Computed values

With r2SCAN with HSE06 band edges, we obtain for sulfur at the oxygen position (S$_{O}$) in ZnInGaO$_4$ (space group R3m) (Wyckoff 3a site, coordinated by 1 Ga and 3 Zn, mean neighbour distance 1.98 Å) (remark: an unsure finite-size correction; the host's gap may be too narrow) a (6+/0) level relative to the valence band maximum of 1.00 eV and a (6+/0) level's depth below the conduction band minimum of 2.02 eV.
With RPBE//rev-vdW-DF2, we obtain for CHCHCHC adsorbed on Al-terminated γ-TiAl(110) (remark: the same calculation in rev-vdW-DF2 missed its lab check) a formation energy ΔE$_f$ with respect to gaseous CH$_4$ and H$_2$ of 5.20 eV.
Calculations on the gas-phase dissociation AlMe(iBu) → Al(iBu) + CH3 with CCSD(T)//ωB97X-D3(BJ) (remark: not checked against measurements) yield a bond dissociation energy (BDE) at 0 K of 1.89 eV.
With ωB97M-V/C-PCM//B3LYP-D4, we obtain for the aqueous cleavage of the Si-O bond of Si(OSiH3)F2-OSiH3 (a cluster model of SiO2) by H2F3⁻ (3 further explicit waters, etchant at 1 mol/L, associative path) (remark: this method missed its lab check) a largest free energy barrier at 25 °C measured from the reactants or any preceding minimum of 44.0 kJ/mol and a log10 k (Eyring, per bond, k in s⁻¹, 25 °C, 1 M etchant) of 5.1.
Calculations on the elementary step RuCl(CO)* → RuCl* + CO* over the Al termination of RuAl(100) in the presence of preadsorbed carbon (5.6 atoms/nm²) (1.07 nm² surface supercell) with harmonic transition-state theory on RPBE//rev-vdW-DF2 (remark: the surface itself rearranges; the layer rearranges into a higher form than its reference, and a lower one may exist; the barrier may be too high, as the path starts above the reactants' lowest state; the barrier may be too low, as DFT didn't follow the whole path) yield a log10 of the forward rate coefficient in s⁻¹ at 200 °C of -3.5, a log10 of the forward rate coefficient in s⁻¹ at 300 °C of -0.6, a log10 of the forward rate coefficient in s⁻¹ at 400 °C of 1.3 and a log10 of the reverse reaction rate per site in s⁻¹ at unit coverages and 300 °C of 0.0.
With r²SCAN, we obtain for polar orthorhombic (Pca21) ZrO2 with Ge on 6.25% of the cation sites ((001) film at +1% biaxial strain, one quasi-random Zr30Ge2O64 cell, uniform polarization reversal with the polar and spacer layers swapping roles) (remark: not checked against measurements) an energy of the switched state relative to the initial state, with the dopant sites unchanged of 0.0 meV per formula unit and a spontaneous polarisation along c, taken as half the switched charge of 35.6 μC cm⁻².
With r2SCAN+rVV10, we obtain for HfI4 adsorbed on a full inhibitor layer of butylphosphonic acid (bound by BuPO3H2 + OH* → PC4H10O3* + H2O; 3.4 per nm²) on amorphous SiO$_2$ surface with an OH density of 4.1 nm⁻² (1.45 nm² surface unit cell) (remark: not checked against measurements; one patch of a glass that a learned potential made; the slab has a lower form) a ΔE$_{ads}$ for the molecularly adsorbed state (negative = stable) of -1.67 eV.
Calculations on an O atom (bonded to 3 In and 1 Ga; 3.39 Å from the defect) at an O vacancy holding two H (charge +2; as one H on metal and a hydroxyl; the missing O was bonded to 3 In and 1 Zn; nearest metals In at 2.1 Å, In at 2.1 Å, In at 2.6 Å, Zn at 2.7 Å and In at 3.6 Å) in a-In–Ga–Zn–O with cation ratio In:Ga:Zn = 5:1:3 with r²SCAN (remark: not checked against measurements; a learned potential made the glass; includes a lasting rearrangement of the glass; without the cell's charged background, about 0.2 eV higher per unit of positive charge; with the core hole its sign may differ) yield an initial-state O 1s core-level binding energy shift relative to the O average in the defect-free film of -0.03 eV and a ΔE$_B$(O 1s, initial state) with respect to the same site in the defect-free cell of -0.06 eV.
Calculations on a Sn atom (bonded to 4 Mo of the surface) of reacted SnCl4 (split into Sn (on Mo) and 4 × Cl (on Mo)) on adsorbate-free Mo (110) facet (adsorbed at an areal density of 0.89/nm²) with RPBE ΔSCF on r2SCAN+rVV10 geometries (remark: its lab check passed, but had no case like this; its calibration, in a metal, may not carry over; other products may be lower) yield a Sn 3d5/2 BE (vs. E$_F$, one-point calibration to experiment) of 484.16 eV.
Calculations on the asymmetric 25.3° tilt grain boundary about [0001], (1 -1 0 0)/(7 -4 -3 0) in hcp Ru with r²SCAN (remark: not checked against measurements) yield a grain boundary energy per unit area of 2.05 J m⁻².
Calculations on polar Pca2₁ Hf$_{0.5}$Zr$_{0.5}$O$_2$ containing Mg on 6.25% of cation sites together with compensating O-site vacancies on 3.12% of O sites ((111) film, +2% epitaxial strain, one Hf$_{15}$Zr$_{15}$Mg$_2$O$_{62}$ SQS supercell) with PBEsol (remark: not checked against measurements) yield a computed E$_g$ (counting any defect levels) of 3.77 eV.
Calculations on a surface Ni atom (bonded to 6 Al and 4 Ni, and to Hf of the adsorbate; 0.1 Å below the adsorbate-free surface's top heavy atom) beside intact adsorbed Hf(NMe2)4 on clean NiAl(110) slab (adsorbed at an areal density of 1.08/nm²) with RPBE ΔSCF on r2SCAN+rVV10 geometries (remark: its lab check passed, but had no case like this) yield a Ni 2p3/2 BE (vs. E$_F$, one-point calibration to experiment) of 853.00 eV and a Ni 2p3/2 chemical shift referenced to the substrate's own Ni 2p3/2 line of 0.13 eV.
Calculations on interstitial H near the a-Al$_2$O$_3$/a-InGaZnO$_4$ interface (z = 0.5 Å into a-InGaZnO$_4$ (z = 0 at interface 1), nearest bonded atoms 1 O at q = +1, 1 Ga and 1 Zn at q = -1) with TASK (remark: one site in one model; the same calculation in HSE06 missed its lab check) yield an effective U for charge state 0 of -4.67 eV.
Calculations on a Ga atom (bonded to 4 O; 3.32 Å from the defect) at interstitial H (charge -1; as H on metal; nearest metals Zn at 1.6 Å, Zn at 1.8 Å, Zn at 2.6 Å, Ga at 2.9 Å and Zn at 3.2 Å) in amorphous gallium-zinc oxide (1:5 Ga:Zn) with r²SCAN (remark: such values missed their lab check; a learned potential made the glass; usually not the lowest form at this charge) yield a ⁷¹Ga NMR quadrupolar coupling parameter C_Q of -12.8 MHz and an electric-field-gradient (EFG) asymmetry η of 0.56.
With PBE0-D3(BJ)//ωB97X-D3(BJ), we obtain for I atom loss from gaseous NbI$_3$ to form NbI$_2$ (remark: not checked against measurements) a bond dissociation energy (BDE) at 0 K of 2.97 eV.
With DD-PBE0, we obtain for a-InGaZnO (In:Ga:Zn = 1:2:1) with one O atom replaced by Cl (O site with Zn–O = 1.99 Å, In–O = 2.16, 2.23 Å and Ga–O = 2.18 Å before defect formation) (remark: a learned potential made the glass; not checked against measurements; one site in one model; includes a lasting rearrangement of the glass) a (1+/1-) level's depth below the conduction band minimum of 0.36 eV.
Calculations on the initial uptake of WF6 with no inhibitor on disordered RuO2 layer on Ru(0001), with 3.8 OH per nm² (a model of ruthenium's native oxide) versus amorphous SiO2 with 4.1 OH per nm² (P$_{prec}$ = 10 Pa) with transition-state theory on rev-vdW-DF2//r2SCAN+rVV10 (no better than guessing on published processes) (remark: this method missed its lab check on sticking probabilities; first steps on ideal surfaces, not a film's selectivity; one patch of a glass that a learned potential made; the limits are for a further step that takes 1 s or no time; the slab has a lower form; this approach missed its lab check on selectivity; uptake on oxidised Ru may be too low) yield a lower end of the estimated range of log10 of the oxidised Ru versus SiO$_2$ uptake-rate ratio at 250 °C of 2.9, a lower end of the estimated range of log10 of the oxidised Ru versus SiO$_2$ uptake-rate ratio at 400 °C of 2.2, a lower end of the estimated range of log10 of the oxidised Ru versus SiO$_2$ uptake-rate ratio at 550 °C of 2.0, an upper limit of log10 of the uptake rate on oxidized Ru over that on SiO$_2$ at 250 °C of 5.3, an upper limit of log10 of the uptake rate on oxidized Ru over that on SiO$_2$ at 400 °C of 4.3 and an upper limit of log10 of the uptake rate on oxidized Ru over that on SiO$_2$ at 550 °C of 3.7.
Calculations on the fluorine–nitrogen complex (F$_{O}$–N$_{O}$) in sapphire (Al$_2$O$_3$) (charge 0, C1 symmetry, atom: the defect's F, with 4 Al as neighbours) with r²SCAN yield an on-site force constant along the stiffest axis (all other atoms fixed) of 13.8 eV/Å², a middle eigenvalue of the on-site force-constant matrix with all other atoms held fixed of 9.26 eV/Å² and a minimum principal value of the onsite force-constant tensor Φ$_{ii}$ (all other atoms clamped) of 5.89 eV/Å².
With LDA, we obtain for polar Pca2₁ Hf$_{0.5}$Zr$_{0.5}$O$_2$ containing Be on 3.12% of cation sites together with compensating O-site vacancies on 1.56% of O sites (zero pressure, one Zr$_{16}$Hf$_{15}$BeO$_{63}$ SQS) (remark: not checked against measurements) a bulk modulus (Voigt–Reuss–Hill average) of 216 GPa and a modulus of rigidity (Hill average) of 105 GPa.
With HSE06, we obtain for a Si dangling bond (backed by three O) with added F near the interface of SiO2 on Si(001) (model 4) (a-SiO$_2$ side of interface 1, d = 3.8 Å) (remark: one site in one model; the site was built around H, so may be tight; a lower structure may be missing; not checked against measurements) a reaction energy ΔE for passivation with a reservoir of F$_2$ molecules (Fermi level in the middle of the silicon band gap, negative when exothermic) of -5.45 eV and an E(products) − E(reactants) for passivation by HF yielding 1/2 H$_2$, with ε$_F$ at silicon midgap of -2.55 eV.
Calculations on an isolated system of one neutral titanium atom and one neutral tellurium atom (energies in the center-of-mass system, collision at zero impact parameter, lowest state found) with scalar-relativistic MP2 (remark: not checked against measurements; less sure, as one determinant describes the pair poorly) yield a closest-approach distance at 30 eV of 1.430 Å.
With LC-ωPBE-D3(BJ)/SMD//B3LYP-D4 with no outer waters, we obtain for the aqueous conversion of [ZnCl(OH)(H2O)2] (distorted tetrahedral, singlet) to [ZnCl(OH)(H2O)] (trigonal planar, singlet) (reaction balanced with liquid water) (remark: not checked against measurements) a standard free energy change ΔG° at 25 °C of 22.0 kJ/mol.
With r2SCAN + one-dimensional multiphonon theory with HSE06 coupling, we obtain for Ga on N's site in wurtzite GaN (space group P63mc) (net spin 2 μB at charge 0 and 1 μB at charge -1) (remark: from an extrapolated curve; other routes probably dominate; such values missed their lab check badly, and real capture can be far faster) a direct multiphonon-emission cross section for valence-band hole capture at room temperature, q = -1 of 1.3e-23 cm².
Calculations on the gas-phase reaction ZnMe2(NH3) → ZnMe2 + NH3 with r2SCAN-D4//PBE0-D3(BJ) (remark: not checked against measurements) yield a bond dissociation enthalpy (BDE) at 298 K of 28.1 kJ/mol.
With binary-encounter-Bethe (BEB) theory on Hartree-Fock orbitals with an ωB97M-V threshold, we obtain for gaseous TaCl(OEt) (name: chloro(ethoxo)tantalum) (remark: not checked against measurements; Hartree-Fock's electronic state may differ from DFT's; a ground state's spin is unsure; spin-contaminated) a total electron-impact ionization cross section Q$_{ion}$(8 eV) of 0.0774 Å², a total electron-impact ionization cross section Q$_{ion}$(10 eV) of 0.636 Å², a total electron-impact ionization cross section Q$_{ion}$(12 eV) of 1.28 Å², a total electron-impact ionization cross section Q$_{ion}$(15 eV) of 2.92 Å², a total electron-impact ionization cross section Q$_{ion}$(20 eV) of 6.16 Å² and a total electron-impact ionization cross section Q$_{ion}$(30 eV) of 10.6 Å².
With CCSD(T) with measured sublimation enthalpies, we obtain for the reaction Ir(Me-amd)(CO)2(g) → Ir(s) + 1/2 CH3CHNCH3(g) + 1/2 CH3NCCH2(g) + CH2NH(g) + 2 CO(g) (Me-amd: N,N'-dimethylacetamidinate) a reaction enthalpy at 298 K of 2.54 eV.
Calculations on ZrCp(NMe2)3 adsorbed on bare Si(100), with buckled dimers (p(2×2)) (coverage 0.85 per nm², intact) with r2SCAN+rVV10 (remark: partly dissociated, with a bond stretched by over 18%) yield a shortest adsorbate–surface Zr–Si distance of 3.10 Å, a shortest adsorbate–surface N–Si distance of 1.87 Å, a largest change in zirconium-nitrogen bond length on adsorption of 0.405 Å, a largest change in zirconium-carbon bond length on adsorption of 0.066 Å and a largest change in carbon-nitrogen bond length on adsorption of 0.038 Å.
Calculations on the gas-phase ligand-exchange reaction TiBr$_4$ + Zn(C$_2$H$_5$)$_2$ → Ti(C$_2$H$_5$)Br$_3$ + Zn(C$_2$H$_5$)Br with ωB97X-D3(BJ) yield an internuclear separation of the reacting Ti–Br bond in the first reactant of 2.30 Å, a Mayer bond order of the reacting Ti-Br bond in the first reactant of 1.24, a Hirshfeld partial charge on the Ti atom of the first reactant of 0.30 e, a length of the reacting Zn–C bond in the second reactant of 1.96 Å, a Mayer bond index for the Zn-C bond that reacts in the second reactant of 0.97 and a Zn Hirshfeld charge (reactant 2) of 0.48 e.
Calculations on polar orthorhombic ZrO$_2$ (S.G. 29, Pca21), 1.56% O site vacancies, uncompensated (Zr$_{32}$O$_{63}$ cell, single-domain (001) film at +2% equibiaxial strain, index 1 for the long axis and 3 for the direction of polarization with respect to fluorite) with LDA (remark: not checked against measurements) yield an e33 piezoelectric coefficient of -2.54 C m⁻², an e31 piezoelectric coefficient of -2.05 C m⁻², an e32 piezoelectric coefficient of -1.90 C m⁻², an e15 piezoelectric coefficient of -0.41 C m⁻² and an e24 piezoelectric coefficient of 0.62 C m⁻².
Calculations on a gas-phase HfF$_4$ + SiH$_2$ → Hf(SiH$_2$F)F$_3$ insertion intermediate (singlet state, after bond formation but before bond cleavage) with PBE0-D3(BJ)//ωB97X-D3(BJ) (remark: not checked against measurements) yield a relative enthalpy ΔH at 298 K (isolated reactants taken as zero) of -117.4 kJ/mol.
With r²SCAN, we obtain for Ce on C's site in C (space group Fd-3m) a shortest Ce–C bond length, q = -1 of 1.99 Å and a Ce off-site displacement, q = -1 of 0.05 Å.
Calculations on a surface Hf atom (bonded to 6 O, and to O of the adsorbate; 1.8 Å below the adsorbate-free surface's top heavy atom; one of 2 alike) beside the adsorbed product of the step O-H* + SiPh(OMe)3 → O-SiPh(OMe)2* + MeOH on hydroxylated monoclinic HfO$_2$ (-111) facet with 2.3 terminal OH and 2.3 μ-OH groups per nm² (adsorbed at an areal density of 0.76/nm²) with HSE06 ΔSCF on r2SCAN+rVV10 geometries (remark: its lab check passed, but had no case like this; the product may have lower forms; less sure for a transition metal in a compound) yield a Hf 4f7/2 chemical shift referenced to the substrate's own Hf 4f7/2 line of 0.06 eV.